Formula	Space group	Method	Result	experimental value
Ir	P63/mmc	DFT (r2SCAN)	resistivity ρa at room temperature 7.9 μΩ cm; resistivity parallel to c at room temperature 8.2 μΩ cm	Ir (Fm-3m): resistivity 5.3 μΩ cm (293 K), resistivity 5.3 μΩ cm (298 K, near room temperature)
Ca2Pt3Zn	R-3m	PBEsol + spin-orbit coupling	resistivity ρa at room temperature 24 μΩ cm; resistivity parallel to c at room temperature 12 μΩ cm	-
Y2PdPt3Al2	P3m1	PBEsol + spin-orbit coupling	resistivity ρa at room temperature 18 μΩ cm; resistivity parallel to c at room temperature 37 μΩ cm	-
HfAu3	Pmmn	PBEsol + spin-orbit coupling	resistivity ρa at room temperature 23 μΩ cm; ρb(300 K) 16 μΩ cm; resistivity parallel to c at room temperature 38 μΩ cm	-